Simulation summary

[ωB97M-V//ωB97X-D3(BJ)] gas-phase ion-pair formation e⁻ + ZnMe(tBu) → Zn(tBu)⁺ + CH3⁻ + e⁻ (remark: not checked against measurements): thermochemical threshold energy at 0 K = 9.53 eV
[binary-encounter-Bethe (BEB) theory on Hartree-Fock orbitals with an ωB97M-V threshold] gaseous Ta(NtBu)Br, name: bromo(tert-butylimido)tantalum (remark: not checked against measurements; Hartree-Fock's electronic state may differ from DFT's; a ground state's spin is unsure; spin-contaminated): total electron-impact ionization cross section at 50 eV = 20.9 Å², total electron-impact ionization cross section at 70 eV = 21.7 Å², total electron-impact ionization cross section at 100 eV = 20.8 Å², total electron-impact ionization cross section at 200 eV = 16.2 Å², total electron-impact ionization cross section at 500 eV = 9.37 Å², total electron-impact ionization cross section at 1000 eV = 5.65 Å²
[harmonic transition-state theory on optB88-vdW//rev-vdW-DF2] the reaction RuO2* → RuO* + O* on Ru(0001) precovered with 5.9 I per nm², 1.02 nm² cell (remark: the same calculation in rev-vdW-DF2 missed its lab check on clean surfaces' barriers; the barrier may be too high, as the path starts above the reactants' lowest state): log10 of the forward rate constant in s⁻¹ (200 °C) = 9.4, log10 of the forward rate constant in s⁻¹ (300 °C) = 10.0, log10 of the forward rate constant in s⁻¹ (400 °C) = 10.4, log10 of the backward rate constant in s⁻¹ (300 °C, per site at unit coverages) = 5.0
[r²SCAN ΔSCF on r²SCAN+rVV10 geometries] clean (110)-oriented InP surface, O atom (in ClMoO2; bonded to Mo, and to In of the surface; one of 2 alike) of the adsorbed product of the step MoO2Cl2 → MoO2Cl* + Cl*, θ = 0.68 nm⁻² (remark: not checked against measurements; the product may have lower forms; less sure, as electrons probably drifted into a level that the hole pulls down): core-level O 1s binding-energy shift (relative to O bonded to Mo in gaseous MoO2Cl2) = -2.41 eV, final-state (screening) part of the O 1s shift (relative to O bonded to Mo in gaseous MoO2Cl2) = -2.49 eV
[r²SCAN] amorphous 1:1:2 indium-gallium-zinc oxide, Ga atom (bonded to 5 O; 3.00 Å from the defect) at interstitial H (charge +1; as a hydroxyl; nearest metals Zn at 2.6 Å, In at 2.6 Å, In at 2.8 Å, Zn at 2.8 Å and Ga at 3.0 Å) (remark: not checked against measurements; a learned potential made the glass; without the cell's charged background, about 0.2 eV higher per unit of positive charge; with the core hole its sign may differ): initial-state Ga 1s binding-energy shift (relative to its element's mean in the defect-free film) = -0.04 eV, initial-state Ga 1s binding-energy shift (relative to the same atom without the defect) = 0.17 eV
[optB88-vdW//rev-vdW-DF2] N(CH₃)₂ overlayer on tetragonal MoSi₂(112) with Si termination, slab cell with a surface area of 1.24 nm² (remark: not checked against measurements; the surface itself rearranges; a forced packing, past saturation): mean formation energy per adsorbate (7.3 per nm², against CH4(g), NH3(g) and H2(g)) = 1.79 eV
[rev-vdW-DF2] *HCOOH + *F → *HCOO + *HF on W(110) (remark: this method missed its lab check; the top lies below the separated reactants or products): activation barrier from the separately adsorbed reactants = 0.32 eV
[PBE0-D3(BJ)//ωB97X-D3(BJ)] the gas-phase dissociative electron attachment e⁻ + ReOCl2 → ReCl2 + O⁻ (remark: not checked against measurements): thermochemical threshold energy at 0 K = 4.91 eV
[PBE0-D3(BJ)//ωB97X-D3(BJ)] gas-phase ion-pair formation e⁻ + TiCpCl3 → TiCl3⁻ + Cp⁺ + e⁻ (remark: not checked against measurements): thermochemical threshold energy at 0 K = 9.30 eV
[PBEsol + Boltzmann transport with a constant relaxation time] Al₂Ti₅C₃ [R-3m], r2SCAN-relaxed structure (remark: the same calculation in r2SCAN missed its lab check on Hall coefficients for a constant mean free path; so anisotropic that a polycrystal's value can lie far from the mean): ordinary weak-field Hall coefficient at 295 K (negative if electron-like) (field along a) = -2.68 ×10⁻¹⁰ m³/C, ordinary weak-field Hall coefficient at 295 K (negative if electron-like) (field along c) = 2.15 ×10⁻¹⁰ m³/C, ordinary weak-field Hall coefficient at 295 K (negative if electron-like) (averaged over directions) = -1.07 ×10⁻¹⁰ m³/C
[r²SCAN+rVV10] α-cristobalite SiO₂ cut along the (101) plane and hydroxylated to 4.9 Q³ Si–OH groups per nm², etch step (*O)3Si(SH) + H2O(g) → (*O)3Si(OH) + H2S(g) (H2O replacing SH), A_cell = 1.63 nm² (remark: charges from the smooth valence density): Bader charge of the reacting Si atom at the transition state = 3.20 e, Bader charge of the reacting S atom at the transition state = -0.56 e, Bader charge of the reacting O atom at the transition state = -1.47 e, Bader charge of the reacting H atom at the transition state = 0.63 e
[r²SCAN with HSE06 band edges + a polaron self-interaction correction] ceria (CeO₂) [Fm-3m], Si interstitial (Siᵢ) (remark: a lower state may be missing; an unsure finite-size correction; such peaks were too low in GaN): emission peak if radiative (hole capture at charge +3) = 2.34 eV